Computed values

Calculations on SrV(AsO4)2 [#12] with r²SCAN+U shifted to the HSE06 gap yield a long-wavelength limit of the optical refractive index n_∞ of 1.88, an optical dielectric constant of 3.52, a refractive index n (λ = 589 nm) of 1.92, a long-wavelength Δn of 0.091, an optical birefringence at 589 nm of 0.108 and an Abbe no. of 23. Calculations on Hf2VZn [#123] with DFT-r2SCAN yield an unscreened plasma frequency of 2.01 eV, a square root of the mean-square Fermi velocity of 2.94 ×10⁵ m/s, a resistivity–mean free path product (ρλ) of 39.8 ×10⁻¹⁶ Ω m², a minimum plasma frequency of 1.77 eV, a max. plasma freq. of 2.12 eV and a product of bulk resistivity and mean free path (ρ_0λ) along the optimal axis of 37.8 ×10⁻¹⁶ Ω m². Calculations on sinhalite (MgAlBO4) with DFT-r2SCAN yield an electron effective mass m_n* (density of states) of 0.47 mₑ, an electron effective density of states (Nc) at room temperature of 8.1e+18 per cm³, an energy difference between the first and second conduction bands of 1.48 eV, a hole effective mass m_h* of 3.2 mₑ, a m_h* (DOS) of 6.5 mₑ and an effective valence band density of states (300 K) of 4.2e+20 per cm³. Calculations on LaGaF [R-3m] with DFT-r2SCAN yield an ab-plane effective electron mass of 0.62 mₑ and an electron effective mass along the c axis of 0.58 mₑ. With r²SCAN+U, we obtain for Zn2FeV3O11 [P-1] an electron effective mass along the b axis of 15 mₑ. Calculations on MnScWO6 [P42nm] with r²SCAN+U yield a Sc quadrupolar coupling magnitude of 7.61 MHz, a highest nuclear quadrupole resonance frequency of scandium of 1.63 MHz, an electric field gradient V_zz at W of -23.5 ×10²¹ V/m² and an asymmetry parameter of the electric field gradient at W of 0.67. With DFT-r2SCAN, we obtain for CeGeO [#139] a Ce–O nearest-neighbor distance of 2.34 Å and a nearest-neighbour Ge–Ge distance of 2.82 Å. Calculations on Cs2NaAlP2 [#72] with r²SCAN+rVV10 yield an electron effective mass along the c axis of 0.44 mₑ, an electron effective mass along the a axis of 0.51 mₑ and an electron effective mass along the b axis of 1.5 mₑ. With r²SCAN shifted to the HSE06 gap, we obtain for Na2CdRhF8 [Cmmm] a refractive index for 589 nm light polarised parallel to the a-axis of 1.64, a b-axis refractive index at 589 nm of 1.55 and a n (E ∥ c, λ = 589 nm) of 1.59. Calculations on FePd4Au3 [#123] with DFT-r2SCAN yield an atomic volume of 15.6 Å^3/atom. Calculations on Y5Ag2In [#140] with DFT-r2SCAN yield a B of 55.6 GPa. Calculations on CaIrZn2 [#63] with DFT-r2SCAN yield an optical absorption per unit volume of a small spherical particle in water between 400 and 700 nm of 16 μm²/μm³ and an optical absorption per unit volume of a small spherical particle in water between 700 and 1350 nm of 5.8 μm²/μm³.